formula, symmetry, theory, result
scandium monogermanide, Cmcm, DFT-r2SCAN, shear modulus 64 GPa; Young's modulus 158 GPa
CsSc3Te4, R-3m, r²SCAN+rVV10, formation energy -1.4 eV per atom